Simulation summary

## NaH<sub>2</sub>BCO<sub>5</sub> [P2<sub>1</sub>]
HSE06 results
calculated band gap: 7.7 eV

## V<sub>3</sub>Li<sub>4</sub>O<sub>8</sub> [P1]
r²SCAN+U results
calculated band gap: 1.1 eV